Calculated properties

According to r2SCAN on HSE06 geometries, a nearest-neighbor Ba_Hf–Sn_Hf pair in monoclinic HfO2 (charge -1, spin 1/2, about C1 symmetry, nucleus: O with 3 Hf at 2.05 to 2.11 Å, 2.61 Å from the atom with the most spin) has an eQV_zz/h at the ¹⁷O nucleus of -0.55 MHz and a Voronoi atomic spin population ρ of 0.032 electrons.